Task: estimate the strained cells' levels (r2SCAN, without spin-orbit coupling) result for stannite-type Ag2ZnSnS4.
Answer: DP constant for holes 2.9 eV

Task: estimate the strained cells' levels (r2SCAN, without spin-orbit coupling) result for HgCd2Te3 [Cmc2_1, #36] (temperature: 600, bands: hse06, carriers: holes, doping: 19).
Answer: DP constant for holes 2.4 eV

Q: What does strained cells' levels (r2SCAN, without spin-orbit coupling) give for Mg7Si2Bi2 [R-3m, #166] (temperature: 900, bands: hse06, carriers: holes, doping: 19)?
A: The DP constant for holes is 2.7 eV.

Q: What does strained cells' levels (r2SCAN, without spin-orbit coupling) give for BiRhTe [P213] (temperature: 600, bands: hse06, carriers: holes, doping: 19)?
A: The DP constant for holes is 1.8 eV.

Q: What does strained cells' levels (r2SCAN, without spin-orbit coupling) give for Cu4Pt3O8 [R-3m] (temperature: 600, bands: hse06, carriers: holes, doping: 19)?
A: The DP constant for holes is 2.5 eV.

Q: What does strained cells' levels (r2SCAN, without spin-orbit coupling) give for LiZr2Ir2CuSn2 [R3m] (temperature: 600, bands: hse06, carriers: holes, doping: 19)?
A: The DP constant for holes is 1.5 eV.

Task: estimate the strained cells' levels (r2SCAN, without spin-orbit coupling) result for AgBi5S8 [C2/m, #12] (temperature: 600, bands: hse06, carriers: holes, doping: 19).
Answer: DP constant for holes 2.2 eV

Q: What does strained cells' levels (r2SCAN, without spin-orbit coupling) give for Rh3IrS6 [P-1] (temperature: 900, bands: hse06, carriers: holes, doping: 19)?
A: The DP constant for holes is 2.4 eV.